DFT results

With PBE+D3(BJ), we obtain for Zn2CdTe3 (Cm, no. 8) (Cm-type order, 39% pairs of dissimilar atoms) (remark: doubtful: it includes the strain energy of another functional's geometry) an energy relative to the Cm ordering with 44% unlike pairs of -2.254 meV/atom.
With PBE, we obtain for Na2CoSnO4 (C2/m) (+2% biaxial strain in the (001) plane) a magnetic moment per atom of 0.38 Bohr magnetons per atom.
With PBE, we obtain for GaAlIn2Sb4 (Pm, no. 6) a calculated VBM–CBM gap of 0.00 eV.
Calculations on Sb3B5N8 (P3m1, no. 156) with PBE+D3(BJ) yield an atomic volume of 11.8 Å3/atom.